Simulation summary

When MoMnCa2O6 (P-1) is calculated with r2SCAN+U, the volume is 11.8 Å³/atom.